U2Cu3Al (P63/mmc): theory against experiment

Density. Measurements give 12.48 g/cm³ (MgZn2 type, X-ray) and 12.19 g/cm³ (MgZn2 type, pycnometry). Calculations give 11.56 g/cm³ with r²SCAN.